DFT results

MgCa2Li4Si2N6 [C2/m]
functional: r2SCAN+rVV10
formation energy: -1.19 eV per atom

SnGa5Sb3Te [P1]
functional: r2SCAN+rVV10
shear modulus: 31 GPa
Young's modulus: 78 GPa

ordered K0.5Li0.5F [C2/c]
functional: r2SCAN
electronic permittivity by r2SCAN: 1.92

Sc2Ti2O7 [Fd-3m]
functional: a fit to the RPA's screening (on r2SCAN's bands)
inverse range of the screening: 1.44 Å⁻¹

tetradymite (Bi2Te2S) [R-3m]
functional: r2SCAN
electronic permittivity by r2SCAN: 17.73

HgAg2GeS4 [Pc]
functional: r2SCAN
density: 5.53 g/cm³
energy above competing phases: -9 meV/atom
cohesive energy: 3.02 eV/atom
expt.: HgAg2GeS4 (orthorhombic): density 5.629 g/cm³ (X-ray density)

Au2InGa [P21/m]
functional: r2SCAN+rVV10
calculated band gap: 0.00 eV

AuPdO2 [C2/m], (10-1) surface
functional: r2SCAN
surface energy: 0.48 J/m²